Calculated properties

At the rev-vdW-DF2 level, an ordered monolayer of the thiol C7H8S (R-SH → RS* + ½ H2, R = benzyl) on bare Ta(110) (remark: not checked against measurements; a small difference, which magnifies errors; at one density or more, a packing with broken molecules is lower, so the layer may not last; at one density or more, a ring has leant over, and binds through its carbons) shows a differential reaction energy per molecule from 3.72 to 4.35 molecules/nm² (negative = favorable) of -0.4 eV.
According to rev-vdW-DF2//r2SCAN+rVV10, the etch reaction NiF2(s) + 2 CH3OH(g) → Ni(OCH3)2(g) + 2 HF(g) of bulk solid NiF₂ (P42/mnm) (remark: only r2SCAN+rVV10 has a lab check's verdict) has an overall reaction energy per atom removed of 2.42 eV.
According to ωB97M-V/C-PCM//B3LYP-D4, the aqueous cleavage of the Si-N bond of Si(NH2)(OH)2-NHSiH3 (a cluster model of silicon nitride) by H3PO4 with H3O⁺ (3 further explicit waters, etchant at 1 mol/L, its parts already together, associative path) (remark: this method missed its lab check) has a ΔG(separated reactants → reactant complex) at 25 °C of -33.8 kJ mol⁻¹, a G(TS1) − G(separated reactants) for Si–O formation at 25 °C of -19.1 kJ mol⁻¹, a Gibbs free energy of the first intermediate (adduct) relative to the separated reactants at 25 °C of -36.1 kJ mol⁻¹, a Gibbs energy ΔG of transition state 2 (transfer of hydrogen) relative to the infinitely separated reactants at 25 °C of -16.5 kJ mol⁻¹, a free energy of intermediate 2 (an adduct) with respect to the isolated reactants at 25 °C of -54.1 kJ mol⁻¹ and a ΔG‡ for Si-N bond cleavage via TS3 measured from the separated reactants at 25 °C of -36.8 kJ mol⁻¹.
According to rev-vdW-DF2, adsorbed PF on Al-terminated NiAl(100) (remark: some starts fell apart, so it may be short-lived) has a minimum adsorbate–surface P–Al distance of 2.48 Å and an intramolecular F–P bond length of the adsorbed species of 1.65 Å.
At the r2SCAN ΔSCF on r2SCAN+rVV10 geometries level, an F atom (bonded to 2 Hf of the surface) of reacted ClF3 (split into ClF2 (on Hf) and F (on Hf)) on hydroxylated monoclinic HfO2(-111), with 2.3 terminal OH and 2.3 bridging OH per nm² (coverage 0.76 per nm²) (remark: not checked against measurements; other products may be lower) shows a F 1s core-level shift vs. the mean of the 3 F atoms bonded to Cl in gas-phase ClF₃ of -3.29 eV, a F 1s CLS, initial-state component, relative to F bonded to Cl in ClF₃(g), 3-atom mean of -2.04 eV and a fluorine 1s shift, final-state (screening) part, relative to F bonded to Cl in gaseous ClF₃, averaged over 3 such atoms of -1.25 eV.
At the HSE06 on r2SCAN geometries level, an H on metal at an O vacancy holding one H (charge +1) in amorphous In-Ga-Zn oxide (In:Ga:Zn = 3:1:2) (remark: such values missed their lab check, which had only other elements; a learned potential made the glass; some sites aren't minima in HSE06; some sites include a lasting rearrangement of the glass) shows a ²H NQCC magnitude abs(C_Q), averaged over the 3 sites where it is bonded to 1 In and 1 Ga of 0.061 MHz.
At the r2SCAN with HSE06 band edges level, Mo at an interstitial site (Moᵢ) in ordered Mg₀.₂₅Zn₀.₇₅Se (P4̄3m) (an ordered alloy) (remark: a lower state may be missing; such peaks were too low in GaN) shows an E_em (radiative h⁺ capture, initial charge +1) of 1.14 eV.
According to HSE06 on r2SCAN+rVV10 geometries, Hf₀.₂₅Zr₀.₇₅O₂ with the monoclinic P21/c structure, Mg acceptors on 6.25% of the cation sublattice, O-site vacancies (3.12%) providing charge compensation (stress-free, one quasi-random Zr23Hf7Mg2O62 cell) (remark: not checked against measurements) has an E_HOMO − E_HOMO(polar Pca2_1 phase), anion-aligned of -0.05 eV and a ΔE_CBM vs polar Pca21 phase (anion alignment) of -0.20 eV.
According to r2SCAN+rVV10, tetragonal (P42/nmc) HfO2 with N on 3.12% of the anion sites and compensating vacancies on 1.56% of the O sites (clamped to the polar phase's (111) plane at -2% biaxial strain, in its own lowest orientation, Hf32O61N2 cell) (remark: this method missed its lab check; the tetragonal cell is distorted, and is tetragonal only on average) has an energy relative to the polar orthorhombic Pca2_1 film of 27.9 meV per formula unit.
According to transition-state theory with Eckart tunneling on PBE0-D3(BJ)//ωB97X-D3(BJ), the gas-phase oxidative addition WCp2 + NH3 → WH(NH2)Cp2 (remark: the same calculation in ωB97M-V missed its lab check on rates; needs a change of spin, so may be far slower; another path, which needs no crossing of spins, may set the rate; may be far slower at low pressure; strong spin-orbit coupling is left out) has a log10(k_∞/cm³ molecule⁻¹ s⁻¹) at 100 °C on the singlet surface of -17.7, a log10(k_∞/cm³ molecule⁻¹ s⁻¹) at 200 °C on the singlet surface of -16.9, a log10(k_∞/cm³ molecule⁻¹ s⁻¹) at 300 °C on the singlet surface of -16.3 and a log10(k_∞/cm³ molecule⁻¹ s⁻¹) at 400 °C on the singlet surface of -15.8.
At the r2SCAN with semicore states level, an O atom (bonded to 3 In and 1 Ga at 2.07 to 2.39 Å) in In-Ga-O in the amorphous phase (In:Ga at. ratio 3:1) (defect-free, quenched sample 5) (remark: such values missed their lab check; a learned potential made the glass; the sign means little, as η is near 1) shows a ¹⁷O QCC (C_Q) of 1.19 MHz.
At the DFT (r2SCAN) level, an O atom (bonded to 2 In and 1 Ga; 2.53 Å from the defect) at interstitial H (charge +1; as a hydroxyl; nearest metals In at 2.5 Å, Ga at 2.7 Å, In at 2.7 Å, In at 2.8 Å and Ga at 2.9 Å) in amorphous In-Ga oxide (In:Ga = 1:1) (remark: not checked against measurements; a learned potential made the glass; without the cell's charged background, about 0.2 eV higher per unit of positive charge; with the core hole its sign may differ) shows an initial-state O 1s core-level binding energy shift relative to the O average in the defect-free film of -0.21 eV and an O 1s binding energy shift in the initial-state approximation, relative to the same atom without the defect of 0.00 eV.
At the HSE06 on r2SCAN geometries level, a Zn atom (bonded to 5 O; 3.91 Å from the defect) at an O vacancy holding one H (charge -1; as H on metal; the missing O was bonded to 2 Ga and 2 Zn; nearest metals Ga at 1.6 Å, Zn at 1.7 Å, Zn at 2.0 Å, Ga at 2.5 Å and Zn at 3.4 Å) in amorphous InGaZnO4 (cooled at 3 K/ps) (remark: such values missed their lab check; a learned potential made the glass; it may ionize in a larger cell; metals trap two of the electrons, and in HSE06 such forms are almost never as stable as charge +1) shows a QCC C_Q for Zn-67 of 16.0 MHz.
At the HSE06 ΔSCF on r2SCAN+rVV10 geometries level, a surface Al atom (bonded to 4 O, and to N of the adsorbate; 1.7 Å below the adsorbate-free surface's top heavy atom) beside intact adsorbed SiH2(NEt2)2 on amorphous Al2O3 with 7.2 OH per nm² (coverage 0.45 per nm²) (remark: its lab check passed, but had no case like this; one small patch, and a learned potential made the glass; the surface is metastable, as it has a lower form; its calibration, in a metal, may not carry over) shows an Al 2p3/2 binding energy (referenced to the vacuum level of the adsorbate-free surface, calibrated to one measured line) of 79.76 eV.
At the r2SCAN ΔSCF level, Sc on Si's site next to interstitial F in 4H-SiC (P63mc) (4H polytype, charge -2, on the Si site with 4 C at 1.88 to 1.89 Å, atom: F with 3 Si at 1.90 to 2.06 Å, 1 Sc at 2.21 Å and 6 C at 2.25 to 2.42 Å, part of the defect) (remark: such values missed their lab check, which had only other elements) shows a F 1s BE shift referenced to the fluorine-on-carbon defect with charge +1 of -3.25 eV, an initial-state term of ΔE_B(F 1s) (reference: F on the C site, defect charge +1) of -3.21 eV and a final-state contribution to the F 1s core-level shift relative to F on the C site in charge state +1 of -0.04 eV.
At the HSE06 on r2SCAN geometries level, an O atom (bonded to 4 Zn; 3.45 Å from the defect) at an O vacancy (charge +2; the missing O was bonded to 1 In and 3 Zn; nearest metals Zn at 2.1 Å, Zn at 2.1 Å, In at 2.5 Å, Zn at 2.8 Å and In at 3.3 Å) in In-Zn-O in the amorphous phase (In:Zn at. ratio 1:3) (remark: such values missed their lab check; a learned potential made the glass) shows a ¹⁷O QCC (C_Q) of -1.85 MHz.
According to transition-state theory on r2SCAN+rVV10, the reaction Si-O + H2 → Si-H + H-O of one molecule with one Si-O bond in borosilicate glass with four B to 15 Si (modelled as Si30B8O72) (at one 1.62 Å bond picked as typical, with the attacked Si bonded to 4 O, and the leaving O to 2 Si at an angle of 136° to the bond) (remark: not checked against measurements; the glass is a bond-switching model; no tunnelling or back reaction) has a log10 prefactor (s⁻¹, incl. ZPE term, 900 °C) of 11.3.
According to rev-vdW-DF2, an ordered monolayer of the phosphonic acid C11H25O4P (R-PO(OH)2 → RPO3H* + ½ H2, R = 11-hydroxyundecyl) on pristine (111) facet of Rh (4.02 molecules per nm², 1 per cell) has a n(gauche) for the tail bonds of 0 per cell, an average number of bonds formed with the substrate of 2 per molecule and a mean O_ads–Rh_surf bond length of 2.13 Å.
At the PBE0-D3(BJ)/SMD//B3LYP-D4 level, aqueous Si-Ge scission with F⁻ as the etching species (SiF₃-Ge(SiH₃)₃ cluster for SiGe) (3 further explicit waters, etchant at 1 mol/L, associative path) (remark: this method missed its lab check) shows a relative Gibbs energy of TS5 (H transfer, 25 °C, separated reactants = 0) of -13.3 kJ mol⁻¹ and a G(product complex) − G(separated reactants) at 25 °C of -87.4 kJ mol⁻¹.
At the transition-state theory on RPBE//r2SCAN+rVV10 level, the etch step *SnF + HF(g) → *SnF-F + H (on 1 O) (HF splitting its H-F bond; once the site has reacted with 1 HF) on pristine rutile SnO₂(110) (1.29 nm² cell) (remark: not checked against measurements; a barrierless path may exist; a higher saddle may lie on the way; sensitive to the slab's thickness) shows a log₁₀[r(1 Torr, 250 °C)/s⁻¹] for reaction from the gas phase (r per free site) of -0.1, a log₁₀[r(1 Torr, 600 °C)/s⁻¹] for reaction from the gas phase (r per free site) of 0.8, a log10 of the elementary-step rate constant in s⁻¹ from the adsorbed state at T = 25 °C of -0.4, a log10 of the elementary-step rate constant in s⁻¹ from the adsorbed state at T = 250 °C of 5.3 and a log10 of the elementary-step rate constant in s⁻¹ from the adsorbed state at T = 600 °C of 8.4.
At the rev-vdW-DF2//r2SCAN+rVV10 level, the ligand transfer F* + Hacac → acac* + HF, which hands acac to a top Ga atom (originally bonded to 5 F) on a-GaF₃ (1.39 nm² cell) (remark: not checked against measurements; one site of one small amorphous model) shows a ΔE_ads before reaction (negative if bound) of -1.38 eV and a ΔE_r between separated reactants and separated products, surface in its lowest-lying structure found of -0.84 eV.
According to harmonic transition-state theory on RPBE//rev-vdW-DF2, the reaction MoO2(acac)2* → MoO(acac)2* + O* on Mo(110) precovered with 1.1 acac per nm² (1.75 nm² cell, acac: acetylacetonate) (remark: the saddle has no imaginary mode on a rigid slab; the search may have missed a lower arrangement of the layer; may be too fast, as any rise to the separated fragments isn't counted) has a common logarithm of the reaction probability per surface collision from the gas phase at 300 °C, layer blocking not included of 0.0.
According to DFT (r2SCAN), a Ge•(Si₂Ge) dangling bond near the relaxed Si₀.₅Ge₀.₅(001)/SiO₂ boundary (0.5 Å into the Si0.5Ge0.5 from interface 2, total charge 0, reaction: Ge-H → bare Ge + H in a nearby bond) (remark: one path at one site in one model; more than one step, with one saddle converged; the products have a lower arrangement; only H's modes are counted; the same calculation in HSE06 missed its lab check) has a ΔE_ZPE‡ (forward, H) of -0.059 eV, a ΔE_ZPE‡ (forward, D) of -0.042 eV, a zero-point contribution to the barrier of the back reaction with hydrogen of -0.033 eV, a ZPE(transition state) − ZPE(final state) for deuterium of -0.024 eV, a zero-point energy correction to the reaction energy, with hydrogen of -0.026 eV and a zero-point energy correction to the reaction energy, with deuterium of -0.018 eV.
According to DD-r2SCAN, a Mg-for-Si substitution next to a Ga-for-Si substitution (MgSi–GaSi) in α-quartz SiO₂ (P3₂21) (in its lowest form at each charge) (remark: not checked against measurements) has a relaxation volume in charge state 0 of 8.3 Å3.
According to PBE0-D3(BJ)//ωB97X-D3(BJ) (ωB97X-V for some structures), the gas-phase ligand-exchange reaction WOF₄ + SiH₂Cl₂ → WH(O)F₃ + SiHCl₂F (remark: not checked against measurements) has an enthalpy of activation at 298 K (singlet pathway, from separated reactants) of 71.0 kJ mol⁻¹.
At the transition-state theory on PBEsol with r2SCAN+rVV10's prefactor level, a single Na adatom on clean Si(100)-p(2×2) with buckled dimers (remark: the same calculation in r2SCAN+rVV10 missed its lab check on barriers; probably depends on the cell's size; the prefactor is assumed, and may be tenfold off) shows a k_hop per path along the easiest direction (T = 25 °C) of 2.2e+08 s⁻¹, a k_hop per path along the easiest direction (T = 100 °C) of 1.2e+09 s⁻¹, a k_hop per path along the easiest direction (T = 250 °C) of 9e+09 s⁻¹ and a k_hop per path along the easiest direction (T = 400 °C) of 2.7e+10 s⁻¹.
According to r2SCAN+rVV10, one H2O molecule in amorphous In2O3 (at one cell's lowest site, centred 2.22 Å from the nearest atom of the undisturbed glass, closest contact H to O 1.37 Å, at rest) (remark: a learned potential made the glass; for the intact gas, which may also react with the glass) has a harmonic vibrational frequency of the guest's 7th highest mode with the glass atoms frozen of 430 cm⁻¹, a harmonic vibrational frequency of the guest's 8th highest mode with the glass atoms frozen of 310 cm⁻¹ and a harmonic vibrational frequency of the guest's 9th highest mode with the glass atoms frozen of 200 cm⁻¹.
According to PBEsol on r2SCAN+rVV10 geometries, a shorted capacitor of wurtzite Al0.67Sc0.33N (0001) between Ti-ended TiN(111) electrodes (8 cation planes thick, ordered alloy with zigzag chains of the rarer cation, rock-salt TiN strained to fit the film, single domain, with In in place of all the outermost cations at its top interface, polarized away from the top interface) (remark: the same calculation in HSE06 missed its lab check; the electrode is strained by up to 5.6%; an interface reacted) has an electron injection barrier at the electrode from which the polarization points away of 1.57 eV, an E_C − E_F at the interface that the polarisation points towards of 1.35 eV, a hole barrier height for polarization directed away from the interface of 1.13 eV and a hole Schottky barrier height with polarization pointing toward the interface of 1.35 eV.
At the HSE06 ΔSCF level, a Si atom (bonded to 1 N at 1.82 Å and 2 Si at 2.36 to 2.45 Å; 3.2 Å from the defect's centre; 1.0 Å into the Si from the interface) at an N vacancy with added H (charge 0; 0.3 Å into the amorphous Si3N4 from the interface) in a stack of (001)Si/Si₃N₄ structure (remark: atoms' shifts narrowly missed their lab check; one small model of the interface; atoms move off their sites; the frozen core made Si's shifts 12% too large in test molecules) shows a Si 2p BE shift (zero at the mean line inside defect-free Si) of 0.91 eV.
According to binary-encounter-Bethe (BEB) theory on G0W0 levels//ωB97X-D3(BJ), gaseous PdMe2(PMe3) (name: dimethyl(trimethylphosphine)palladium) (remark: not checked against measurements) has a maximum of the total ionization cross section σ_ion(E) for electron collisions of 28.7 Å² and a peak position of the electron-impact ionization cross section of 70 eV.
According to ωB97X-D3(BJ), the reactant complex (RC) for the ligand-exchange reaction MoO₂I₂ + Al(C₂H₅)₃ → MoO₂(C₂H₅)I + Al(C₂H₅)₂I in the gas phase (singlet) has a Mo-I bond length (bond that breaks during the reaction) of 2.55 Å, a Mo-I MBO (bond broken on reaction) of 1.20, an Al-C bond length (bond that breaks during the reaction) of 1.98 Å, an Al-C MBO (bond broken on reaction) of 1.00, a Mo-C internuclear distance for the bond formed in going from reactants to products of 3.81 Å and a MBO of the Mo–C bond that forms in the reaction of 0.00.
At the rev-vdW-DF2 level, the band of the symmetric N-C stretch of CH3 bonded to N (one mode per cell) at the reacting site after the step SiMe3(NMe2) → SiMe3* + NMe2* on bare GaAs(110) (1.4 nm² cell) (remark: not checked against measurements; the product may have lower forms) shows an infrared band strength per cell for out-of-plane polarisation of 17 km/mol.